{"compound": "double perovskite Ba2MnWO6", "space_group": "Fm-3m", "method": "DFT-PBE", "atomic volume [Å^3/atom]": 14.1}
{"compound": "Co5Ca", "space_group": "P6/mmm", "method": "DFT (r2SCAN)", "net magnetization [μB per atom]": 1.45}
{"compound": "BiSbTe3", "space_group": "R3m", "method": "r2SCAN+D3", "crystallographic density D_x [g/cm³]": 6.99, "formation energy with respect to competing phases [meV atom⁻¹]": 0}
{"compound": "Pd3Gd7", "space_group": "P63mc", "method": "DFT (r2SCAN)", "heat of formation [eV atom⁻¹]": -0.54}
{"compound": "Ni2LuSi2", "space_group": "P4/nmm", "system": "nonmagnetic calculation", "method": "DFT (r2SCAN)", "atomic volume [Å^3/atom]": 14.1}
{"compound": "Al2Fe3Ag5S10", "space_group": "Pm", "method": "DFT (r2SCAN)", "calculated E_g [eV]": 0.88}
{"compound": "Cs2CuHgF6", "space_group": "I4/mmm", "method": "DFT (r2SCAN)", "remark": "the magnetic order is undecided", "maximum atomic magnetic moment μ_max [μ_B]": 0.74, "magnetization [T]": 0.07, "magnetic energy difference ΔE = E_other − E_FM (lowest-energy other order) [meV per magnetic atom]": 0.0}
{"compound": "Mn2Th2I", "space_group": "Cmcm", "method": "DFT (r2SCAN)", "atomic volume [Å^3/atom]": 27.3}
{"compound": "IrTiNi2O6", "space_group": "R3", "method": "DFT (r2SCAN)", "net magnetization [μB per atom]": 0.30}
{"compound": "Ni2VTiSi2", "space_group": "P21/m", "method": "DFT (r2SCAN)", "maximum atomic magnetic moment μ_max [μ_B]": 1.15, "magnetization [T]": 0.00, "magnitude of the spin polarization at the Fermi level [%]": 0.0, "magnetic energy difference ΔE = E_other − E_FM (lowest-energy other order) [meV per magnetic atom]": -27}
{"compound": "Cu2YSi2", "space_group": "P4/nmm", "method": "DFT (r2SCAN)", "shear modulus [GPa]": 41.1, "Young's modulus E [GPa]": 111}
{"compound": "Tl2OF2", "space_group": "Pnma", "method": "DFT (r2SCAN)", "atomic volume [Å^3/atom]": 17.0}
{"compound": "TlInC2N4", "space_group": "R-3m", "method": "r2SCAN+rVV10", "net magnetization [μB per atom]": 0.00}
{"compound": "RhLiH8", "space_group": "I-4", "method": "r2SCAN+D4", "heat of formation [eV atom⁻¹]": -0.02}
{"compound": "Fe6LiGe4", "space_group": "R-3m", "method": "DFT-PBE", "crystallographic density D_x [g/cm³]": 7.37, "formation energy with respect to competing phases [meV atom⁻¹]": -14, "cohesive energy E_c [eV atom⁻¹]": 4.36, "total DOS at the Fermi energy [per eV per atom]": 0.53, "expt.": "Fe6LiGe4 (monoclinic, C2/m): density 7.1 g/cm³ (directly measured, not X-ray density)"}
{"compound": "AlB2-type TaB2", "space_group": "P6/mmm", "system": "compare: mixture", "method": "PBE against the same mixture", "PBE energy relative to the mixture of competing phases [meV atom⁻¹]": 50}